Computed values

We ran rev-vdW-DF2 on a sheet of WO2 (P63/mmc) (4 layers) and found that its mean nearest-neighbour distance is 2.051 angstrom, its height difference Δz between the highest and lowest atoms is 17.65 angstrom and its average interlayer spacing is 5.056 angstrom.
When the (010) MnP-type zirconium monotelluride surface (thickness t = 5.7 Å) is calculated with DFT (PBE), the mean nearest-neighbour distance is 2.833 angstrom, the z_max − z_min of the slab's atomic positions is 4.464 angstrom and the minimum atomic pair distance r_min is 2.798 angstrom.
When the (001) FeSi-type BeAu surface (thickness t = 9.3 Å) is calculated with DFT (PBEsol), the mean nearest-neighbour distance is 2.381 angstrom, the z_max − z_min of the slab's atomic positions is 7.635 angstrom and the minimum atomic pair distance r_min is 2.322 angstrom.
We ran r2SCAN+D3(BJ) on an ultrathin sheet of rhombohedral SnCdS₂ (R3m, No. 160) (1L nanosheet) and found that its mean nearest-neighbour distance is 2.540 angstrom, its height difference Δz between the highest and lowest atoms is 4.861 angstrom and its unit-cell parameter a is 4.073 angstrom.
When a slab cut parallel to the (100) plane of WGeSi (~8 Å thick, outermost Ge replaced by Pd) is calculated with DFT (PBEsol), the mean nearest-neighbour distance is 2.579 angstrom, the height difference Δz between the highest and lowest atoms is 6.687 angstrom and the shortest interatomic distance between a substituted site and the remainder of the film is 2.623 angstrom.
We ran DFT (PBEsol) on the (112̄0) hexagonal manganese antimonide surface (P6₃/mmc, No. 194) (thickness t = 4.0 Å) and found that its mean nearest-neighbour distance is 2.596 angstrom, its z_max − z_min of the slab's atomic positions is 2.748 angstrom and its minimum atomic pair distance r_min is 2.596 angstrom.
When the (001) monoclinic ZrLa₂BaO₆ surface (P2₁/c, No. 14) (thickness t = 6.0 Å) is calculated with DFT (PBEsol), the mean nearest-neighbour distance is 2.126 angstrom, the z_max − z_min of the slab's atomic positions is 4.795 angstrom and the minimum atomic pair distance r_min is 1.910 angstrom.
We ran DFT (PBE) on the (010) surface of MnP-type PdSi (Pnma) (6.9 Å film) and found that its mean nearest-neighbour distance is 2.397 angstrom, its z_max − z_min of the slab's atomic positions is 4.911 angstrom and its minimum atomic pair distance r_min is 2.372 angstrom.
When the (110) tetragonal NbTa₂C₂Si surface (I4mm, No. 107) (thickness t = 4.4 Å) is calculated with DFT (PBE), the mean nearest-neighbour distance is 2.164 angstrom, the z_max − z_min of the slab's atomic positions is 3.447 angstrom and the minimum atomic pair distance r_min is 2.056 angstrom.
We ran DFT (PBEsol) on the (11-20) surface of CdSiN2 (R3m) (7.8 Å film) and found that its mean nearest-neighbour distance is 1.819 angstrom, its z_max − z_min of the slab's atomic positions is 7.271 angstrom and its minimum atomic pair distance r_min is 1.642 angstrom.
We ran DFT (PBEsol) on the (101̄0) trigonal InTi₂N₃ surface (P3̄m1, No. 164) (thickness t = 8.0 Å) and found that its mean nearest-neighbour distance is 1.933 angstrom, its z_max − z_min of the slab's atomic positions is 7.503 angstrom and its minimum atomic pair distance r_min is 1.794 angstrom.
We ran DFT (PBE) on the (112̄0) hexagonal AgAu surface (P6̄m2, No. 187) (thickness t = 7.3 Å) and found that its mean nearest-neighbour distance is 2.812 angstrom, its z_max − z_min of the slab's atomic positions is 5.762 angstrom and its minimum atomic pair distance r_min is 2.766 angstrom.
We ran DFT (PBE) on the (100) surface of PtCuAl4 (I422) (9.2 Å film) and found that its mean nearest-neighbour distance is 2.522 angstrom, its z_max − z_min of the slab's atomic positions is 7.634 angstrom and its minimum atomic pair distance r_min is 2.484 angstrom.
When the (112̄0) trigonal Ga₂InAsSb₂ surface (P3m1, No. 156) (thickness t = 6.6 Å) is calculated with DFT (PBE), the mean nearest-neighbour distance is 2.622 angstrom, the z_max − z_min of the slab's atomic positions is 5.302 angstrom and the minimum atomic pair distance r_min is 2.469 angstrom.
When the (110) orthorhombic Al₂CuRu surface (Cmme, No. 67) (thickness t = 8.7 Å) is calculated with DFT (PBE), the mean nearest-neighbour distance is 2.525 angstrom, the z_max − z_min of the slab's atomic positions is 6.684 angstrom and the minimum atomic pair distance r_min is 2.489 angstrom.
We ran r2SCAN+D3(BJ) on an ultrathin sheet of orthorhombic silver nitrite (Imm2, No. 44) (2 ML) and found that its mean nearest-neighbour distance is 1.469 angstrom, its height difference Δz between the highest and lowest atoms is 5.869 angstrom and its average interlayer spacing is 3.503 angstrom.
We ran DFT (PBE) on the (010) orthorhombic ordered ScTa₀.₅Nb₀.₅O₄ surface (Cmmm, No. 65) (thickness t = 3.5 Å) and found that its mean nearest-neighbour distance is 2.016 angstrom, its z_max − z_min of the slab's atomic positions is 2.505 angstrom and its minimum atomic pair distance r_min is 2.004 angstrom.
When the (112̄0) CuPt-ordered In₀.₅Al₀.₅P surface (R3m, No. 160) (thickness t = 8.1 Å) is calculated with DFT (PBE), the mean nearest-neighbour distance is 2.405 angstrom, the z_max − z_min of the slab's atomic positions is 6.821 angstrom and the minimum atomic pair distance r_min is 2.344 angstrom.
We ran DFT (PBEsol) on the (010) orthorhombic WIrO₅ surface (Amm2, No. 38) (thickness t = 3.9 Å) and found that its mean nearest-neighbour distance is 1.867 angstrom, its z_max − z_min of the slab's atomic positions is 3.328 angstrom and its minimum atomic pair distance r_min is 1.809 angstrom.
When the (11-20) surface of MgPbSSe (R3m) (8.1 Å film) is calculated with DFT (PBE), the mean nearest-neighbour distance is 2.556 angstrom, the z_max − z_min of the slab's atomic positions is 6.934 angstrom and the minimum atomic pair distance r_min is 2.429 angstrom.
We ran r2SCAN meta-GGA on the (100) orthorhombic Hg₂K surface (Imma, No. 74) (thickness t = 5.1 Å) and found that its mean nearest-neighbour distance is 3.229 angstrom, its z_max − z_min of the slab's atomic positions is 2.700 angstrom and its minimum atomic pair distance r_min is 3.062 angstrom.
When an ultrathin sheet of SnTi₂S₃Se₃ is calculated with DFT (PBEsol), the mean nearest-neighbour distance is 2.487 angstrom, the height difference Δz between the highest and lowest atoms is 2.961 angstrom, the unit-cell parameter a is 6.150 angstrom, the avg. distance from Ti to its 6 NNs is 2.498 angstrom and the avg. distance from Sn to its 6 NNs is 2.633 angstrom.
We ran DFT (PBE) on the (010) orthorhombic ordered Hf₀.₂₅Zr₀.₇₅O₂ surface (Immm, No. 71) (thickness t = 10.4 Å) and found that its mean nearest-neighbour distance is 2.035 angstrom, its z_max − z_min of the slab's atomic positions is 9.511 angstrom and its minimum atomic pair distance r_min is 1.977 angstrom.
We ran DFT (PBE) on the (010) surface of SnSiO4 (Cmmm) (6.5 Å film) and found that its mean nearest-neighbour distance is 1.862 angstrom, its z_max − z_min of the slab's atomic positions is 5.847 angstrom and its minimum atomic pair distance r_min is 1.744 angstrom.
When the (001) cubic PtZn surface (P2₁3, No. 198) (thickness t = 4.9 Å) is calculated with DFT (PBEsol), the mean nearest-neighbour distance is 2.512 angstrom, the z_max − z_min of the slab's atomic positions is 3.222 angstrom and the minimum atomic pair distance r_min is 2.474 angstrom.
When a sheet of InGa5Te6 (Cm) (1 layer) is calculated with r2SCAN+D3(BJ), the mean nearest-neighbour distance is 2.576 angstrom, the height difference Δz between the highest and lowest atoms is 5.047 angstrom and the unit-cell parameter a is 7.116 angstrom.
We ran DFT (PBE) on the (100) surface of TiMoN (I-4m2) (4.2 Å film) and found that its mean nearest-neighbour distance is 2.035 angstrom, its z_max − z_min of the slab's atomic positions is 2.905 angstrom and its minimum atomic pair distance r_min is 2.007 angstrom.
When an ultrathin sheet of orthorhombic copper(II) selenide (Pmmn, No. 59) (2 ML) is calculated with PBE+D3(BJ), the mean nearest-neighbour distance is 2.412 angstrom, the height difference Δz between the highest and lowest atoms is 10.10 angstrom and the average interlayer spacing is 6.374 angstrom.
We ran DFT (PBE) on the (010) orthorhombic HfPbS₃ surface (Pnma, No. 62) (thickness t = 3.8 Å) and found that its mean nearest-neighbour distance is 2.450 angstrom, its z_max − z_min of the slab's atomic positions is 2.947 angstrom and its minimum atomic pair distance r_min is 2.364 angstrom.
When the (101̄0) hexagonal nickel selenide surface (P6₃/mmc, No. 194) (thickness t = 12.6 Å) is calculated with r2SCAN meta-GGA, the mean nearest-neighbour distance is 2.452 angstrom, the z_max − z_min of the slab's atomic positions is 11.50 angstrom and the minimum atomic pair distance r_min is 2.439 angstrom.
We ran DFT (PBE) on the (112̄0) rhombohedral CuAgLi₄Sb₂ surface (R3m, No. 160) (thickness t = 11.5 Å) and found that its mean nearest-neighbour distance is 2.665 angstrom, its z_max − z_min of the slab's atomic positions is 9.979 angstrom and its minimum atomic pair distance r_min is 2.510 angstrom.
When the (010) orthorhombic NiCoFe surface (Imm2, No. 44) (thickness t = 7.0 Å) is calculated with DFT (PBEsol), the mean nearest-neighbour distance is 2.427 angstrom, the z_max − z_min of the slab's atomic positions is 5.217 angstrom and the minimum atomic pair distance r_min is 2.412 angstrom.